{"compound": "Li2Si2O5", "space_group": "Ccc2, No. 37", "method": "r²SCAN, quasi-harmonic to first order", "r2SCAN Grüneisen parameter γ at 300 K": 0.71, "α_V B_T (300 K, r²SCAN) [MPa/K]": 1.63}